compound; symmetry; case; functional; result
CuCl3; P-1; -; r2SCAN+rVV10; "principal EFG component V_zz at Cu -14.15 10²¹ V/m²; η_Q(Cu) 0.06; ⁶³Cu NQR frequency 37.66 MHz; ⁶³Cu quadrupole coupling constant 75.27 MHz"
Ti6Cu2Ag; I4/mmm; element: Cu; r2SCAN+rVV10; "principal EFG component V_zz at Cu -4.21 10²¹ V/m²; η_Q(Cu) 0.00; ⁶³Cu quadrupole coupling constant 22.41 MHz; ⁶³Cu NQR frequency 11.20 MHz"